Computed values

Calculations on Co on Hf's site in HfZrO4 [Pc] (an ordered alloy, in its lowest form at each charge) with HSE06 (remark: the supercell may bias an open shell's anisotropy; not checked against measurements) yield a lowest principal value of the elastic dipole (positive if it expands the crystal) (charge -2, Fermi level at the valence band top) of -0.6 eV, a middle principal value of the elastic dipole (positive if it expands the crystal) (charge -2, Fermi level at the valence band top) of 5.6 eV and a highest principal value of the elastic dipole (positive if it expands the crystal) (charge -2, Fermi level at the valence band top) of 6.9 eV.
Calculations on the Ga(i) defect in wurtzite aluminium nitride (in the lowest form on its migration path) with HSE06 (remark: a rival form or path lies close; not checked against measurements) yield a lowest principal value of the elastic dipole (positive if it expands the crystal) (charge +3, Fermi level at the valence band top) of 4.6 eV, a middle principal value of the elastic dipole (positive if it expands the crystal) (charge +3, Fermi level at the valence band top) of 7.0 eV and a highest principal value of the elastic dipole (positive if it expands the crystal) (charge +3, Fermi level at the valence band top) of 29.6 eV.
With HSEsol, we obtain for the Au(Hf) defect in monoclinic hafnium(IV) oxide (in its lowest form at each charge) (remark: the supercell may bias an open shell's anisotropy; not checked against measurements) a lowest principal value of the elastic dipole (positive if it expands the crystal) (charge +2, Fermi level at the valence band top) of -10.5 eV, a middle principal value of the elastic dipole (positive if it expands the crystal) (charge +2, Fermi level at the valence band top) of 3.0 eV and a highest principal value of the elastic dipole (positive if it expands the crystal) (charge +2, Fermi level at the valence band top) of 3.7 eV.
With HSE06, we obtain for an As(Si)-H(i) pair in 4H-carborundum [P63mc] (in its lowest form at each charge) (remark: not checked against measurements) a lowest principal value of the elastic dipole (positive if it expands the crystal) (charge 0) of 5.5 eV, a middle principal value of the elastic dipole (positive if it expands the crystal) (charge 0) of 6.2 eV and a highest principal value of the elastic dipole (positive if it expands the crystal) (charge 0) of 7.5 eV.
Calculations on a B(Mg)-V(O) pair in MgO (magnesium monoxide) [Fm-3m] (in its lowest form at each charge) with HSE06 (remark: not checked against measurements) yield a lowest principal value of the elastic dipole (positive if it expands the crystal) (charge +3, Fermi level at the valence band top) of 6.1 eV, a middle principal value of the elastic dipole (positive if it expands the crystal) (charge +3, Fermi level at the valence band top) of 10.6 eV and a highest principal value of the elastic dipole (positive if it expands the crystal) (charge +3, Fermi level at the valence band top) of 15.5 eV.
With GGA-PBEsol, we obtain for the Pd(i) defect in monoclinic zirconium(IV) oxide (in the lowest form on its migration path) (remark: not checked against measurements) a lowest principal value of the elastic dipole (positive if it expands the crystal) (charge 0) of 7.6 eV, a middle principal value of the elastic dipole (positive if it expands the crystal) (charge 0) of 10.9 eV and a highest principal value of the elastic dipole (positive if it expands the crystal) (charge 0) of 15.9 eV.
Calculations on Mg on Ti's site next to N on O's site in anatase TiO2 [I41/amd] (in its lowest form at each charge) with DD-r2SCAN (remark: the pair may not be bound; not checked against measurements) yield a lowest principal value of the elastic dipole (positive if it expands the crystal) (charge -3, Fermi level at the valence band top) of 3.3 eV, a middle principal value of the elastic dipole (positive if it expands the crystal) (charge -3, Fermi level at the valence band top) of 14.7 eV and a highest principal value of the elastic dipole (positive if it expands the crystal) (charge -3, Fermi level at the valence band top) of 18.0 eV.
With HSE06, we obtain for Ir on In's site in bixbyite In2O3 [Ia-3] (in its lowest form at each charge) (remark: the supercell may bias an open shell's anisotropy; not checked against measurements) a lowest principal value of the elastic dipole (positive if it expands the crystal) (charge +2, Fermi level at the valence band top) of -5.7 eV, a middle principal value of the elastic dipole (positive if it expands the crystal) (charge +2, Fermi level at the valence band top) of -3.5 eV and a highest principal value of the elastic dipole (positive if it expands the crystal) (charge +2, Fermi level at the valence band top) of -1.1 eV.
With r²SCAN, we obtain for a N(O)-N(O) pair in α-aluminum(III) oxide [R-3c] (in its lowest form at each charge) (remark: not checked against measurements) a lowest principal value of the elastic dipole (positive if it expands the crystal) (charge 0) of -2.8 eV, a middle principal value of the elastic dipole (positive if it expands the crystal) (charge 0) of 10.1 eV and a highest principal value of the elastic dipole (positive if it expands the crystal) (charge 0) of 12.4 eV.
Calculations on interstitial O in Nb [Im-3m] (in the lowest form on its migration path) with r²SCAN (remark: the same calculation in PBEsol missed its lab check) yield a lowest principal value of the elastic dipole (positive if it expands the crystal) of 6.0 eV, a middle principal value of the elastic dipole (positive if it expands the crystal) of 6.0 eV and a highest principal value of the elastic dipole (positive if it expands the crystal) of 13.4 eV.
With DD-r2SCAN, we obtain for the B(Ge) defect in α-quartz germanium(IV) oxide (in its lowest form at each charge) (remark: the supercell may bias an open shell's anisotropy; not checked against measurements) a lowest principal value of the elastic dipole (positive if it expands the crystal) (charge 0) of -5.2 eV, a middle principal value of the elastic dipole (positive if it expands the crystal) (charge 0) of -3.3 eV and a highest principal value of the elastic dipole (positive if it expands the crystal) (charge 0) of 1.4 eV.
Calculations on a Co(Au)-V(Au) pair in Au (gold) [Fm-3m] (in the lowest form on its migration path) with RPBE (remark: a rival form or path lies close; the same calculation in PBEsol missed its lab check) yield a lowest principal value of the elastic dipole (positive if it expands the crystal) of -9.7 eV, a middle principal value of the elastic dipole (positive if it expands the crystal) of -9.5 eV and a highest principal value of the elastic dipole (positive if it expands the crystal) of -9.5 eV.
Calculations on an Al(Zn)-Li(Zn) pair in InGaZnO4 (indium gallium zinc oxide) [P2/m] (with its cations ordered, in its lowest form at each charge) with HSE06 (remark: not checked against measurements) yield a lowest principal value of the elastic dipole (positive if it expands the crystal) (charge 0) of -10.2 eV, a middle principal value of the elastic dipole (positive if it expands the crystal) (charge 0) of -8.7 eV and a highest principal value of the elastic dipole (positive if it expands the crystal) (charge 0) of -7.8 eV.
Calculations on the Ga(Si) defect in C54-titanium disilicide with GGA-PBEsol (remark: not checked against measurements) yield a lowest principal value of the elastic dipole (positive if it expands the crystal) of 2.5 eV, a middle principal value of the elastic dipole (positive if it expands the crystal) of 3.2 eV and a highest principal value of the elastic dipole (positive if it expands the crystal) of 4.2 eV.
Calculations on the Ir(Si) defect in zinc-blende Si0.5Ge0.5 [F-43m] (an ordered alloy, in its lowest form at each charge) with DD-r2SCAN (remark: not checked against measurements) yield a lowest principal value of the elastic dipole (positive if it expands the crystal) (charge 0) of -2.9 eV, a middle principal value of the elastic dipole (positive if it expands the crystal) (charge 0) of -2.4 eV and a highest principal value of the elastic dipole (positive if it expands the crystal) (charge 0) of 5.1 eV.
Calculations on the Ni(Al) defect in L12 scandium trialuminide with GGA-PBEsol (remark: not checked against measurements) yield a lowest principal value of the elastic dipole (positive if it expands the crystal) of -5.0 eV, a middle principal value of the elastic dipole (positive if it expands the crystal) of -2.7 eV and a highest principal value of the elastic dipole (positive if it expands the crystal) of -2.7 eV.
Calculations on Li on Ga's site next to a vacancy of O in β-Ga2O3 [C2/m] (in its lowest form at each charge) with r²SCAN (remark: the supercell may bias an open shell's anisotropy; not checked against measurements) yield a lowest principal value of the elastic dipole (positive if it expands the crystal) (charge +1, Fermi level at the valence band top) of 0.8 eV, a middle principal value of the elastic dipole (positive if it expands the crystal) (charge +1, Fermi level at the valence band top) of 2.4 eV and a highest principal value of the elastic dipole (positive if it expands the crystal) (charge +1, Fermi level at the valence band top) of 6.1 eV.
With HSE06, we obtain for the B(i) defect in α-quartz silicon(IV) oxide [P3221] (in its lowest form at each charge) (remark: not checked against measurements) a lowest principal value of the elastic dipole (positive if it expands the crystal) (charge -1, Fermi level at the valence band top) of -2.7 eV, a middle principal value of the elastic dipole (positive if it expands the crystal) (charge -1, Fermi level at the valence band top) of 5.6 eV and a highest principal value of the elastic dipole (positive if it expands the crystal) (charge -1, Fermi level at the valence band top) of 13.1 eV.
Calculations on interstitial Rh in beta-Si3N4 [P63/m] (in its lowest form at each charge) with r²SCAN (remark: the supercell may bias an open shell's anisotropy; not checked against measurements) yield a lowest principal value of the elastic dipole (positive if it expands the crystal) (charge +1, Fermi level at the valence band top) of 4.7 eV, a middle principal value of the elastic dipole (positive if it expands the crystal) (charge +1, Fermi level at the valence band top) of 5.0 eV and a highest principal value of the elastic dipole (positive if it expands the crystal) (charge +1, Fermi level at the valence band top) of 5.0 eV.
With RPBE, we obtain for Sn on Si's site in MnP-type NiSi [Pnma] (remark: not checked against measurements) a lowest principal value of the elastic dipole (positive if it expands the crystal) of 9.3 eV, a middle principal value of the elastic dipole (positive if it expands the crystal) of 10.2 eV and a highest principal value of the elastic dipole (positive if it expands the crystal) of 11.5 eV.
Calculations on the Ru(i) defect in wurtzite gallium mononitride (in its lowest form at each charge) with r²SCAN (remark: the spin is unsure; not checked against measurements) yield a lowest principal value of the elastic dipole (positive if it expands the crystal) (charge 0) of 23.2 eV, a middle principal value of the elastic dipole (positive if it expands the crystal) (charge 0) of 23.8 eV and a highest principal value of the elastic dipole (positive if it expands the crystal) (charge 0) of 32.1 eV.
Calculations on C on As's site next to a vacancy of As in zinc-blende GaAs [F-43m] (in its lowest form at each charge) with DD-r2SCAN (remark: the pair may not be bound) yield a lowest principal value of the elastic dipole (positive if it expands the crystal) (charge -2, Fermi level at the valence band top) of -28.5 eV, a middle principal value of the elastic dipole (positive if it expands the crystal) (charge -2, Fermi level at the valence band top) of -26.5 eV and a highest principal value of the elastic dipole (positive if it expands the crystal) (charge -2, Fermi level at the valence band top) of -12.4 eV.
With GGA-PBEsol, we obtain for a Fe(La)-V(La) pair in A-type lanthanum sesquioxide (in the lowest form on its migration path) (remark: a rival form or path lies close; the supercell may bias an open shell's anisotropy; not checked against measurements) a lowest principal value of the elastic dipole (positive if it expands the crystal) (charge -3, Fermi level at the valence band top) of -6.9 eV, a middle principal value of the elastic dipole (positive if it expands the crystal) (charge -3, Fermi level at the valence band top) of -3.2 eV and a highest principal value of the elastic dipole (positive if it expands the crystal) (charge -3, Fermi level at the valence band top) of 2.4 eV.
Calculations on an Al(Si)-Fe(i) pair in elemental silicon-I (in its lowest form at each charge) with HSE06 yield a lowest principal value of the elastic dipole (positive if it expands the crystal) (charge +1, Fermi level at the valence band top) of 5.4 eV, a middle principal value of the elastic dipole (positive if it expands the crystal) (charge +1, Fermi level at the valence band top) of 6.4 eV and a highest principal value of the elastic dipole (positive if it expands the crystal) (charge +1, Fermi level at the valence band top) of 9.1 eV.
With r²SCAN, we obtain for a vacancy of In next to interstitial H in zinc-blende InP [F-43m] (in its lowest form at each charge) a lowest principal value of the elastic dipole (positive if it expands the crystal) (charge -1, Fermi level at the valence band top) of -6.7 eV, a middle principal value of the elastic dipole (positive if it expands the crystal) (charge -1, Fermi level at the valence band top) of -4.1 eV and a highest principal value of the elastic dipole (positive if it expands the crystal) (charge -1, Fermi level at the valence band top) of -2.6 eV.
Calculations on the Cu(Ga) defect in CuAu-type In0.5Ga0.5As (an ordered alloy, in its lowest form at each charge) with DD-r2SCAN (remark: not checked against measurements) yield a lowest principal value of the elastic dipole (positive if it expands the crystal) (charge -1, Fermi level at the valence band top) of -3.6 eV, a middle principal value of the elastic dipole (positive if it expands the crystal) (charge -1, Fermi level at the valence band top) of -1.8 eV and a highest principal value of the elastic dipole (positive if it expands the crystal) (charge -1, Fermi level at the valence band top) of -1.8 eV.
With RPBE, we obtain for a Mg(Ta)-V(Ta) pair in theta-tantalum(III) nitride [P-6m2] (in the lowest form on its migration path) (remark: not checked against measurements) a lowest principal value of the elastic dipole (positive if it expands the crystal) of -25.4 eV, a middle principal value of the elastic dipole (positive if it expands the crystal) of -0.7 eV and a highest principal value of the elastic dipole (positive if it expands the crystal) of 1.1 eV.
With RPBE, we obtain for the S(Al) defect in θ-copper dialuminide (remark: not checked against measurements) a lowest principal value of the elastic dipole (positive if it expands the crystal) of -1.8 eV, a middle principal value of the elastic dipole (positive if it expands the crystal) of -0.6 eV and a highest principal value of the elastic dipole (positive if it expands the crystal) of 3.8 eV.
With DD-r2SCAN, we obtain for Na on Zn's site in wurtzite ZnO [P63mc] (in its lowest form at each charge) (remark: not checked against measurements) a lowest principal value of the elastic dipole (positive if it expands the crystal) (charge -1, Fermi level at the valence band top) of 4.3 eV, a middle principal value of the elastic dipole (positive if it expands the crystal) (charge -1, Fermi level at the valence band top) of 4.5 eV and a highest principal value of the elastic dipole (positive if it expands the crystal) (charge -1, Fermi level at the valence band top) of 4.5 eV.
Calculations on S on C's site in C [Fd-3m] (in its lowest form at each charge) with DD-r2SCAN yield a lowest principal value of the elastic dipole (positive if it expands the crystal) (charge +1, Fermi level at the valence band top) of 18.3 eV, a middle principal value of the elastic dipole (positive if it expands the crystal) (charge +1, Fermi level at the valence band top) of 26.1 eV and a highest principal value of the elastic dipole (positive if it expands the crystal) (charge +1, Fermi level at the valence band top) of 26.1 eV.
With r²SCAN, we obtain for the N(O) defect in rutile tin(IV) oxide (in its lowest form at each charge) (remark: the supercell may bias an open shell's anisotropy; not checked against measurements) a lowest principal value of the elastic dipole (positive if it expands the crystal) (charge 0) of 2.4 eV, a middle principal value of the elastic dipole (positive if it expands the crystal) (charge 0) of 4.0 eV and a highest principal value of the elastic dipole (positive if it expands the crystal) (charge 0) of 5.0 eV.
Calculations on a vacancy of O next to interstitial H in HfSiO4 [I41/amd] (in its lowest form at each charge) with DD-r2SCAN (remark: not checked against measurements) yield a lowest principal value of the elastic dipole (positive if it expands the crystal) (charge -3, Fermi level at the valence band top) of 2.0 eV, a middle principal value of the elastic dipole (positive if it expands the crystal) (charge -3, Fermi level at the valence band top) of 8.5 eV and a highest principal value of the elastic dipole (positive if it expands the crystal) (charge -3, Fermi level at the valence band top) of 14.8 eV.